Calculated properties

At the r2SCAN meta-GGA level, Ti on Si's site with added H near the interface of nitrided SiO2 on the polar faces of 4H-SiC (3.1 Å into the 4H-SiC from interface 1, the Si face, (0001), of 4H-SiC against nitrided SiO2) (remark: one site in one model; its depth differs with its charge; not checked against measurements) shows a binding energy (positive if bound) relative to interstitial H 4.9 Å into the 4H-SiC, Fermi level at the VBM of 4H-SiC of 1.67 eV, an energy to release H into an interstitial site 4.9 Å into 4H-SiC, Fermi level mid-gap in 4H-SiC of 2.29 eV and a binding energy (positive if bound) relative to interstitial H 4.9 Å into the 4H-SiC, Fermi level at the CBM of 4H-SiC of 2.37 eV. At the HSE06 hybrid DFT level, the Cl-F pair (Cl_O–F_O) in alpha-aluminum oxide (R3̄c) (charge -1, spin 1/2, about C1 symmetry, nucleus: Cl with 4 Al at 2.20 to 2.43 Å and 1 F at 2.37 Å, part of the defect, 2.43 Å from the atom with the most spin) (remark: this charge is never the stable one; the isotropic part lacks core polarization; in a test radical the isotropic part was over 25% off the all-electron value) shows a chlorine-35 hyperfine interaction principal value closest to zero of 18.4 MHz, an intermediate-magnitude principal value of the ³⁵Cl hyperfine tensor of 18.7 MHz and a largest-magnitude principal value of the ³⁵Cl hyperfine tensor of 22.9 MHz. According to r²SCAN+rVV10, the band of the O-H stretch of OH bonded to Mo (one mode per cell) at the reacting site after the step O-MoO2Cl* + H2O → O-MoO2(OH)* + HCl (earlier: MoO2Cl2 binds at O-H and loses Cl as HCl) on hydroxylated monoclinic HfO2(-111), with 2.3 terminal OH and 2.3 bridging OH per nm² (1.3 nm² cell) (remark: the product may have lower forms) has an avg. bond length (stretching bonds) of 0.963 Å and a Cartesian interatomic force constant along the bond of 49.7 eV/Å². At the r²SCAN+rVV10 level, the band of the antisymmetric deformation of SiH3 bonded to Ge (mixed with the antisymmetric deformation of SiH3 bonded to Si; 2 modes per cell) at the reacting site after the step Si2H6(g) → SiH3* + SiH3* (at two bonded surface atoms (bare Si and bare Ge)) on Si(110) slab with H atoms on the remaining surface sites (1.3 nm² cell) (remark: not checked against measurements; the product may have lower forms) shows an IR intensity per cell with the field normal to the surface of 4.3 km/mol. At the r²SCAN+rVV10 level, the reaction O-H* + Ni(iPr-amd)2 → O-Ni(iPr-amd)* + HiPr-amd (first ligand exchange; iPr-amd = N,N'-diisopropylacetamidinato) on α-cristobalite SiO2(101) with 4.9 single silanols per nm² (1.63 nm² cell) (remark: the saddle covers only part of the step) shows a d(H–N) at the TS (bond formed) of 1.03 Å, a d(Ni–O) at the TS (bond formed) of 3.21 Å, a TS bond length of the O–H bond that is cleaved of 1.97 Å, a R(Ni-N) in the transition-state geometry, shorter of the two bonds broken of 1.94 Å, a R(Ni-N) in the transition-state geometry, longer of the two bonds broken of 1.94 Å and a lower bound on the imaginary mode frequency at the first-order saddle point of 664 cm-1. According to ωB97M-V//ωB97X-D3(BJ), the gas-phase dissociation TiEt4⁺ (rearranged) → TiEt3 + C2H5⁺ (remark: not checked against measurements) has a dissociation energy at 0 K of 3.01 eV. At the r²SCAN+rVV10 on r²SCAN geometries level, the recoil ejection of Mo from the surface of initially bare Mo(100), then modified (added S: 5.1 per nm²) (kick along the outward normal to the Mo atom, which has 9 Mo-Mo and 2 Mo-S bonds to the surface and lies 1.06 Å below the highest atom, 0.79 nm² cell at 0 K) (remark: the same calculation in r2SCAN missed its lab check on differences between elements' cohesive energies) shows an E_removal (neutral Mo to infinite separation, unrelaxed) of 6.84 eV. According to HSE06 (partly with r²SCAN force constants) + T-matrix and Boltzmann transport, a Sr substitutional on In (Sr_In) in indium gallium zinc oxide (ZnInGaO₄) (R3m) (ordered model, charge -1, no free-carrier scattering, 1e20 defects/cm³, averaged over directions) (remark: the same calculation in r2SCAN missed its lab check on dopants that give free carriers; the defect's scattering is probably a little low; the real, disordered material conducts heat much less well) has a phonon thermal conductivity at 300 K with defect-induced force-constant changes but no mass difference of 22.3 W m-1 K-1. At the RPBE//rev-vdW-DF2 level, the reaction Ir(EtCp)(cod)* → Ir(cyclo[CH2CH2CHCHCH2CHCHCH])(EtCp)* + H* on Ir(100) (cod: 1,5-cyclooctadiene) (remark: this method puts whole depositions too far uphill; an adsorbate's ring lies on the surface, and has nearly left its metal) shows a Δ_rE for separately adsorbed species of -1.55 eV. According to transition-state theory on PBEsol with r²SCAN+rVV10's prefactor, a single Sb adatom at a B step (with a triangular microfacet) of Al(111) (remark: the same calculation in r2SCAN+rVV10 missed its lab check on barriers) has a hopping rate per path along the step edge, at its foot, at 25 °C of 360 s⁻¹, a hopping rate per path along the step edge, at its foot, at 100 °C of 29000 s⁻¹, a hopping rate per path along the step edge, at its foot, at 250 °C of 4.5e+06 s⁻¹ and a hopping rate per path along the step edge, at its foot, at 400 °C of 7.2e+07 s⁻¹. According to HSE06 hybrid DFT, C on O's site next to Ga on Zr's site in monoclinic ZrO2 (P21/c) (charge +2, spin 1/2, on the O site with 3 Zr at a mean 2.09 Å, about C1 symmetry, nucleus: Zr with 7 O at 2.05 to 2.28 Å, 3.11 Å from the atom with the most spin) (remark: the isotropic part is numerically unsure by about 3 MHz; the isotropic part lacks core polarization) has a zirconium-91 principal hyperfine coupling (smallest in magnitude) of -9.01 MHz, a zirconium-91 principal hyperfine coupling (intermediate in magnitude) of -9.51 MHz and an A(⁹¹Zr) principal value (largest in magnitude) of -14.0 MHz. According to HSE06-D3(BJ)//r²SCAN+rVV10, the etch step (*N)2(*NH)SiCl + HCl(g) + H2O(g) → (*N)(*NH)SiCl2 + *NH + H2O(g) (HCl breaking the Si-N back bond (to *N), with H2O as the proton's relay) on β-Si3N4(0001) with 6.0 NH2 and 6.0 NH per nm² (1.50 nm² cell) (remark: not checked against measurements) has a ΔE (separated reactants → separated products) of 1.92 eV, a ΔE_r for the most favorable site identified (isolated reactants → isolated products) of 0.78 eV and an energy of the adsorbed products relative to the separated reactants of 1.45 eV.